DFT results

crystal  symmetry  theory  modulus of rigidity [GPa]  modulus of elasticity in tension [GPa]
Rb2BaO2  P21/c  r²SCAN  9  25
lead telluride (PbTe3)  P2_1/m  r²SCAN+rVV10  14  34